formula & symmetry & system & theory & result \\
\hline
Fe4IrPdGe2 & P-4m2 & - & PBEsol & average volume per atom 12.6 Å³ per atom \\
Sc₄RuRh intermetallic & I422 & at 4 GPa & r2SCAN & elastic tensor component C33 204.8 GPa; elastic tensor component C44 12.67 GPa; isotropic Poisson ratio (VRH) 0.386; polycrystalline longitudinal sound velocity 5.229 km/s; transverse sound velocity vt of the polycrystalline aggregate 2.251 km/s; elastic-constant Debye temperature TD 282.9 K \\
MgHg2Zn3Te6 & Pmm2 & at 4 GPa & HSE06 & computed band-gap energy 1.61 eV \\
La₄CuAg₂In intermetallic & R3̄m & - & PBEsol & ΔHf -0.27 eV/atom \\